DFT results

Li8HfO6 [R-3]
functional: DFT (PBEsol)
harmonic mean of the directional hole effective masses: 1.205 m0

monoclinic In2GaSb3N6 [Cm, #8]
functional: DFT (PBEsol)
remark: doubtful
harmonic mean of the directional hole effective masses: 0.883 m0

rhombohedral yttrium scandium indium nitride (YSc2In2N5) [R3m, #160], R3m order with 12% unlike pairs
functional: DFT (PBEsol)
harmonic mean of the directional hole effective masses: 0.480 m0
configurational energy relative to the ordered R-3m structure containing 0% unlike pairs: 4.676 meV per atom

tetragonal ordered PbHf0.5Ti0.5O3 [P4mm, #99], +2% biaxial strain in the (001) plane, other dimensions held
functional: SCAN
harmonic mean of the directional hole effective masses: 0.593 m0
strain energy per atom: 11.13 meV per atom
mean biaxial stress (tension positive): 6.481 GPa